## ZrTiN2 (space group P4/mmm)
GGA-PBEsol results
lattice parameter a: 3.120 Å
c-axis lattice parameter: 4.400 Å
ρ: 6.479 g/cm³
⟨dNN⟩: 2.200 Å
separation of the closest pair of atoms: 2.200 Å

## NdNi₂Si₂ (neodymium nickel silicide) (space group #139)
PW91 results
electronic density of states near the Fermi level (within about 0.2 eV): 3.299 states/eV per atom
spin polarization near the Fermi level: 74.64 %
maximum atom-resolved spin moment: 3.114 μB

## TlIn intermetallic (space group #166), (112̄0) facet, t_film = 10.4 Å
PET-OMat-S (machine-learned potential) results
γ_surf: 0.28 J m-2

## MoSSe (space group #164), isolated sheet, 1L
HSE06@PBE results
remark: doubtful
valence band maximum below the vacuum level: 5.42 eV